{"formula": "gas-phase dissociative electron attachment e⁻ + AlCl(NEt2) → AlCl + NEt2⁻", "xc": "CCSD(T)//ωB97X-D3(BJ)", "remark": "not checked against measurements", "Eth (thermochemical, 0 K) [eV]": 1.15}
{"formula": "zincblende aluminum phosphide", "case": "Al-site Ta (Ta_{Al})", "xc": "r2SCAN with HSE06 band edges", "most positive stable charge state [e]": 2, "lowest stable charge state [e]": 0.00}
{"formula": "Al5 cluster on W(110)", "case": "adsorbed without reacting with the surface", "xc": "RPBE", "remark": "the same calculation in r2SCAN+rVV10 missed its lab check", "energy of the heaped or upright form less the flat-lying form [eV]": 0.77}
{"formula": "amorphous In-Ga-Zn oxide (In:Ga:Zn = 1:1:4)", "case": "O atom (neighbours Ga at 1.91 Å (which has 4 O), Ga at 1.91 Å (4 O), Zn at 2.08 Å (4 O), In at 2.31 Å (5 O)), defect-free, quenched sample 2, 1 eV broadening, energy scale calibrated to ZnO's measured peak", "xc": "r2SCAN with half a core hole", "remark": "such values missed their lab check; a learned potential made the glass", "leading-edge position of the O K-edge XAS at σ_abs = 0.25 Mb [eV]": 532.75, "O K-edge XAS centroid (528–548 eV) [eV]": 538.75, "O K-edge absorption peak energy (single peak) [eV]": 537.0}
{"formula": "thermal ALD of RuSi on Ru/Si-terminated CsCl-type RuSi(110) from Ru(dmbd)(CO)3, then Si2H6", "case": "doses: 10 Pa for 2 s then 100 Pa for 10 s, with 5 s purges, dmbd: 2,3-dimethylbutadiene", "xc": "a mean-field microkinetic model on rev-vdW-DF2 (worse than guessing on published processes)", "remark": "this model missed its lab check; growth from the precursor alone may be false; the model has no sink for the precursor's carbon, so any that stays limits growth; no growth of RuSi, with solid C favoured; that may be false, as this functional puts deposition too far uphill; not yet steady", "net GPC (Ru, 300 °C) [atoms/nm²]": 0.012, "net GPC (Si, 300 °C) [atoms/nm²]": 0.018}
{"formula": "zinc- and zirconium-codoped wurtzite AlN, with 16.7% and 16.7% of cation sites occupied, respectively", "case": "fully relaxed, single Al32Zn8Zr8N48 SQS", "xc": "DFT-LDA", "static dielectric constant perpendicular to c at fixed strain": 10.47, "static k value along c at fixed strain": 14.53}
{"formula": "SiH3OC(CH3)(CHC(CH3)(O))(ads) → SiH2OC(CH3)(CHC(CH3)(O))(ads) + H(ads) on Mo(110)", "xc": "rev-vdW-DF2", "remark": "not checked against measurements; a lower, chelated state may have been missed", "reaction energy at infinite separation of the adsorbed species [eV]": -0.44}
{"formula": "α-alumina", "sg": "R-3c", "case": "vacancy–F defect pair (V_{Al}–F_{O}), charge 0, spin 1, about C1 symmetry, nucleus: F with 3 Al at 1.85 to 2.06 Å, part of the defect, 3.1 Å from the atom with the most spin", "xc": "r2SCAN on HSE06 geometries", "site spin magnetisation (Voronoi-cell integration) [electrons]": 0.002}
{"formula": "amorphous SiO2 with 4.1 OH per nm²", "case": "O atom (in H3OSi; bonded to H and Si; accepting an H bond from O, donating an H bond to O) of the adsorbed product of the step O-SiH2I* + H2O → O-SiH2(OH)* + HI (earlier: SiH2I2 binds at O-H and loses I as HI), coverage 0.69 per nm²", "xc": "r2SCAN ΔSCF on r2SCAN+rVV10 geometries", "remark": "not checked against measurements; one small patch, and a learned potential made the glass; the surface is metastable, as it has a lower form; the product may have lower forms", "O 1s XPS peak shift in binding energy, referenced to O with 2 bonded H neighbours in H2O vapour [eV]": -1.52, "initial-state term of ΔEB(O 1s) relative to O attached to 2 H in H2O gas [eV]": 0.62, "O 1s final-state shift (screening part only) vs. O bonded to 2 H in H2O(g) [eV]": -2.14}
{"formula": "SiH3F* → SiH3* + F* step on the Si-terminated RhSi(011) slab (MnP prototype, axes b < a < c)", "xc": "r2SCAN+rVV10//rev-vdW-DF2", "remark": "not checked against measurements", "reaction energy at infinite separation of the adsorbed species [eV]": -0.96}
{"formula": "a Si dangling bond (backed by two O and one Si) near the interface of SiO2 on Si0.75Ge0.25(110) strained to Si", "case": "1.4 Å into the amorphous SiO2 from interface 1, total charge 0, reaction: Si• + HF → Si-F + H", "xc": "RPBE + transition-state theory with a kT/h prefactor", "remark": "one path at one site in one model; not checked against measurements", "log10 kf (kf in s⁻¹, ZPE-corrected) at 125 °C": 6.2, "log10 kf (kf in s⁻¹, ZPE-corrected) at 400 °C": 9.1, "log10 of the ZPE-corrected reverse rate constant in s⁻¹ at 125 °C": -7.8, "log10 of the ZPE-corrected reverse rate constant in s⁻¹ at 400 °C": 0.9}
{"formula": "rutile (titanium dioxide)", "case": "Ti-site Cu (Cu_{Ti}), charge +2, spin 5/2, about C1 symmetry, nucleus: O with 3 Ti at 1.91 to 2.00 Å, 3.51 Å from the atom with the most spin, mean of 2 alike", "xc": "r2SCAN on HSE06 geometries", "remark": "a lower, rearranged state exists", "¹⁷O nuclear quadrupole coupling e²Qq/h [MHz]": 1.50, "site spin magnetisation (Voronoi-cell integration) [electrons]": 0.038}
{"formula": "diamond cubic Si", "sg": "Fd-3m", "case": "As on Si's site next to a vacancy of Si, net spin 1 μB at charge 0 and 0 μB at charge -1", "xc": "r²SCAN", "remark": "the spin is unsure", "generalised configuration coordinate offset ΔQ between the 0 and -1 charge states [amu^½ Å]": 4.07, "maximum displacement of any atom between the q = 0 and q = -1 geometries [Å]": 0.42}
{"formula": "IrCl3/Ir(111)", "xc": "detailed balance with unit sticking on optB88-vdW//rev-vdW-DF2", "remark": "the same calculation in rev-vdW-DF2 missed its lab check on binding energies", "log10 of the thermal desorption rate constant k_des in s⁻¹ at 200 °C": -29.2, "log10 of the thermal desorption rate constant k_des in s⁻¹ at 300 °C": -20.9, "log10 of the thermal desorption rate constant k_des in s⁻¹ at 400 °C": -15.1}
{"formula": "hydroxylated monoclinic HfO2(-111), with 2.3 terminal OH and 2.3 bridging OH per nm²", "case": "F atom (bonded to 2 Hf of the surface) of reacted ClF3 (split into ClF2 (on Hf) and F (on Hf)), coverage 0.76 per nm²", "xc": "HSE06 ΔSCF on r2SCAN+rVV10 geometries", "remark": "not checked against measurements; other products may be lower", "F 1s core-level shift vs. the mean of the non-equivalent Cl-bonded F sites in gaseous ClF3 [eV]": -3.29}
{"formula": "aqueous-phase [Ni(CH4N2S)(H2O)5]2+", "case": "octahedral, triplet, ligand bound by 1 S; ligand, in any protonation state: thiourea", "xc": "ωB97M-V/SMD//B3LYP-D4 with no outer waters", "intrinsic atomic orbital (IAO) charge of the Ni atom [e]": 1.34, "intrinsic atomic orbital charge on the thiourea ligand [e]": 0.16, "average IAO charge per water ligand [e]": 0.10, "IAO charge on the most positive H [e]": 0.439, "spin density condensed to the nickel atom": 1.75}
{"formula": "amorphous phase of In-Ga-Zn-O with 4:1:1 cation stoichiometry", "case": "Zn atom (bonded to 4 O; to 5 O without the defect; 3.53 Å from the defect) at interstitial H (charge -1; as a hydroxyl; nearest metals Ga at 2.5 Å, In at 2.6 Å, In at 2.7 Å, Ga at 2.8 Å and In at 3.1 Å)", "xc": "HSE06 on r2SCAN geometries", "remark": "such values missed their lab check; a learned potential made the glass; metals trap two of the electrons, and in HSE06 such forms are almost never as stable as charge +1; includes a lasting rearrangement of the glass", "⁶⁷Zn quadrupole coupling C_Q (eQV_zz/h) [MHz]": -31.5}
{"formula": "layered hexagonal (flat-constrained) Al0.83Sc0.17N anion-doped with O on 12.5% of anion sites and charge-compensated by vacancies on 4.17% of cation sites", "case": "fully relaxed, single Al38Sc8N42O6 SQS", "xc": "r2SCAN+rVV10", "effective coordination number of O": 3.4, "average bond distance of O to its bonded neighbors [Å]": 1.923}
{"formula": "Cu2O(100) model of the Cu native oxide, with 5.6 bridging OH sites per nm²", "case": "reaction O-[C4H12NSi]* + Ru(EtCp)2 → O-Ru(EtCp)* + [C4H12NSi]EtCp (Ru(EtCp)2 = bis(ethylcyclopentadienyl)ruthenium) at a full inhibitor layer of bis(dimethylamino)dimethylsilane (bound by SiMe2(NMe2)2 + H* → SiC4H12N* + C2H7N; 1.4 per nm²), cell footprint 1.43 nm²", "xc": "r2SCAN+rVV10", "remark": "not checked against measurements; from a constrained structure, not a true saddle", "apparent barrier (transition state vs. separated reactants) [eV]": 3.63, "barrier height measured from the adsorbed state [eV]": 4.50}
{"formula": "the reaction Al(CH3CH(CH2)CH3)* + H* → Al* + CH3CH(CH3)CH3* on Al/Ir-terminated IrAl(110)", "xc": "r2SCAN+rVV10//rev-vdW-DF2", "remark": "the same calculation in rev-vdW-DF2 missed its lab check", "Ea relative to separately adsorbed reactants [eV]": 1.88}
{"formula": "gaseous V(OMe)3", "case": "name: trimethoxovanadium", "xc": "ωB97X-D3(BJ)", "q_Hirshfeld(V) [e]": 0.55, "Hirshfeld charge of the least positive methoxo (OCH₃) ligand [e]": -0.21, "highest charge on one methoxido ligand from Hirshfeld population analysis [e]": -0.17, "Hirshfeld Nα − Nβ for the V atom": 1.92, "lowest Hirshfeld spin population on any one OMe ligand": 0.01, "maximum spin population on one MeO ligand (Hirshfeld)": 0.05}
{"formula": "gaseous ZnMe2(py)", "case": "name: dimethyl(pyridine)zinc", "xc": "ωB97X-D3(BJ)", "centre-to-ligand Zn–C distance [Å]": 1.975, "Zn–N distance [Å]": 2.284, "bond angle ∠(C–Zn–C) [degrees]": 158, "angle subtended at Zn by C and N [degrees]": 101}
{"formula": "gaseous InCl2Br", "case": "name: bromodichloroindium", "xc": "ωB97X-D3(BJ)", "harmonic wavenumber of normal mode 1 of 6 in order of increasing frequency [1/cm]": 76, "harmonic wavenumber of normal mode 2 of 6 in order of increasing frequency [1/cm]": 90, "harmonic wavenumber of normal mode 3 of 6 in order of increasing frequency [1/cm]": 97, "harmonic wavenumber of normal mode 4 of 6 in order of increasing frequency [1/cm]": 275, "harmonic wavenumber of normal mode 5 of 6 in order of increasing frequency [1/cm]": 389, "harmonic wavenumber of normal mode 6 of 6 in order of increasing frequency [1/cm]": 411}
{"formula": "layered hexagonal (held flat) AlN with Dy on 33.3% of the cation sites", "case": "stress-free, one quasi-random Al32Dy16N48 cell", "xc": "r2SCAN+rVV10", "remark": "the same calculation in HSE06 missed its lab check; 4f levels left out", "calculated band gap (counting any defect levels) [eV]": 1.7}
{"formula": "amorphous-phase InGaZnO4", "case": "reaction Ga-O + HF → Ga-F + H-O of one molecule with one Ga-O bond, at one 1.89 Å bond selected for low product energy, attacked Ga coordinated by 5 O, leaving O by 2 Ga and 1 Zn, its other bonds at 96° and 149° to the breaking bond", "xc": "PBE0-D3(BJ) on r2SCAN+rVV10 geometries", "remark": "a learned potential made the glass", "calculated Eg (Γ point, unreacted cell without the molecule) [eV]": 3.24}
{"formula": "bare C54-TiSi2(001) slab", "case": "HfCl4 adsorbed on a full inhibitor layer of (dimethylamino)trimethylsilane (bound by SiMe3(NMe2) → SiC3H9* + C2H6N*; 1.3 per nm²), less one molecule per cell,, cell footprint 1.57 nm²", "xc": "transition-state theory on r2SCAN+rVV10", "remark": "not checked against measurements; the slab has a lower form; with estimated vibrations", "Arrhenius activation energy of molecular desorption at 250 °C [eV]": 3.73, "log10 of the frequency factor for molecular desorption in s⁻¹ at 250 °C": 17.6, "decadic logarithm of the molecular desorption rate constant in s⁻¹ at 150 °C": -26.8, "decadic logarithm of the molecular desorption rate constant in s⁻¹ at 250 °C": -18.3, "decadic logarithm of the molecular desorption rate constant in s⁻¹ at 350 °C": -12.6}
{"formula": "reaction iPr-amd* → CH3CH(CH3)NC(CH2)NCH(CH3)CH3* + H* on Ni/Si-terminated NiSi(111)", "case": "iPr-amd: N,N'-diisopropylacetamidinate", "xc": "r2SCAN+rVV10//rev-vdW-DF2", "remark": "the same calculation in rev-vdW-DF2 missed its lab check", "forward barrier Ea,fwd, referenced to the adsorbed reactant [eV]": 1.40}
{"formula": "rutile TiO2", "case": "(001) film strained 25% of the way to the lattice of MoO2, space group I212121, the ideal rutile cell's axes a ≤ b, single domain at 0 K and fixed strain", "xc": "r2SCAN+rVV10 with PBEsol's Born charges and ε∞", "remark": "this method missed its lab check; its symmetry isn't settled; undoped rutile TiO2 comes out much too soft", "smallest principal component of the static permittivity tensor": 184, "middle principal value of the diagonalised static permittivity tensor": 190, "largest principal static dielectric constant": 346}
{"formula": "amorphous phase of In-Ga-Zn-O with 2:1:2 cation stoichiometry", "case": "O atom (bonded to 1 In, 1 Ga and 2 Zn; to 1 In, 1 Ga and 1 Zn without the defect; 3.15 Å from the defect) at an O vacancy (charge 0; the missing O was bonded to 2 In, 1 Ga and 1 Zn; nearest metals Zn at 1.5 Å, In at 1.9 Å, Ga at 2.5 Å, In at 2.6 Å and Zn at 3.1 Å)", "xc": "HSE06 on r2SCAN geometries", "remark": "such values missed their lab check; a learned potential made the glass", "¹⁷O quadrupolar coupling constant C_Q [MHz]": 3.51}
{"formula": "interstitial O at the coincidence interface of Si-terminated CoSi2(111) with Ru(0001)", "case": "one solute atom per 0.86 nm², matched at 7:13 surface cells, rotated by 5.2°, Ru strained by 2% and 2%", "xc": "RPBE", "remark": "not checked against measurements; an idealized interface, with no sites tried inside the Ru", "ΔE_seg for the preferred segregation site, vs an interstitial site in bulk CoSi2 (<0 = bound) [eV]": -0.82}
{"formula": "amorphous phase of In-Ga-Zn-O with 3:1:1 cation stoichiometry", "case": "In atom (bonded to 6 O; 3.39 Å from the defect) at an O vacancy (charge 0; the missing O was bonded to 1 In and 2 Ga; nearest metals Ga at 1.6 Å, In at 1.7 Å, Ga at 2.4 Å, Zn at 2.6 Å and In at 3.4 Å)", "xc": "r²SCAN", "remark": "such values missed their lab check, which had only other elements; a learned potential made the glass", "¹¹⁵In quadrupole coupling C_Q (eQV_zz/h) [MHz]": 168, "ηQ": 0.48}
{"formula": "electron-induced heterolytic cleavage of gas-phase AuO into the Au cation and the O anion", "xc": "B2GP-PLYP-D3(BJ)//ωB97X-D3(BJ)", "remark": "not checked against measurements; includes a large, rough spin-orbit shift", "Eth (thermochemical, 0 K) [eV]": 9.91}